{"formula": "Ru2CaSiC", "sg": "Cmcm, no. 63", "xc": "r2SCAN meta-GGA", "modulus of rigidity [GPa]": 62, "Young's modulus E [GPa]": 166}
{"formula": "calcium copper oxide (CaCu6O8)", "sg": "Fm-3m, no. 225", "xc": "r2SCAN+U", "modulus of rigidity [GPa]": 45, "Young's modulus E [GPa]": 121}
{"formula": "barium tin oxide (Ba2Sn3O8)", "sg": "C2/m, no. 12", "xc": "an optimally tuned hybrid with spin-orbit coupling", "calculated electronic band gap [eV]": 4.76}
{"formula": "Ba2Pd3", "sg": "Cmce", "xc": "r2SCAN meta-GGA", "300 K resistivity of 8-nm-wide square nanowires from r2SCAN, corrected for spin-orbit interaction where applicable [μΩ cm]": 60.4, "τ_Drude(300 K) [fs]": 32.5, "phonon-limited resistivity at 77 K from the Ziman formula (r2SCAN, including any spin-orbit correction) [μΩ cm]": 7.38, "intraband plasma energy at the r2SCAN level [eV]": 2.15, "r2SCAN phonon-limited temperature coefficient of resistivity α at room temperature with any correction for spin-orbit coupling [% per K]": 0.340, "r2SCAN electrical resistivity anisotropy ratio (max/min, including any SOC correction)": 2.05}
{"formula": "titanium zinc boride (Ti3ZnB4)", "sg": "P-6m2, no. 187", "xc": "r2SCAN meta-GGA", "formation enthalpy [eV per atom]": -0.84}
{"formula": "TiTaO4", "sg": "I41md", "xc": "r2SCAN+U", "remark": "with a line 97% as strong at 302 cm⁻¹", "ν (strongest IR line) [cm^-1]": 495}
{"formula": "CdOHCl", "sg": "P63mc, no. 186", "xc": "HSE06+D3", "net magnetic moment μ [Bohr magnetons per atom]": 0.00}
{"formula": "GaSiO3", "sg": "P-31m", "xc": "HSE06 hybrid DFT", "calculated minimum vertical gap between the valence and conduction bands [eV]": 5.44}
{"formula": "manganese gallium germanide (Mn2GaGe)", "sg": "I4mm, no. 107", "xc": "r2SCAN meta-GGA", "calculated electronic band gap [eV]": 0.00}
{"formula": "SnCdCu2Se3S", "sg": "Cm, no. 8", "xc": "r2SCAN meta-GGA", "calculated electronic band gap [eV]": 0.07}
{"formula": "Ca3Sb2O", "sg": "Cmcm, no. 63", "xc": "r2SCAN+rVV10", "cell volume per atom [Å³ per atom]": 25.0}
{"formula": "intermetallic NdCuAl3", "sg": "I4mm, no. 107", "xc": "r2SCAN meta-GGA", "calculated density [g/cc]": 5.08, "signed distance to the hull of all other phases (positive above) [meV atom⁻¹]": -26, "total DOS at the Fermi energy [per eV per atom]": 0.25}